Crystal; Space group; Functional; Ga–neighbour distance averaged over the 6 closest atoms [Å]; Ge–neighbour distance averaged over the 6 closest atoms [Å]
Ta4V4Ga3Ge; P2/m; r2SCAN; 2.531; 2.518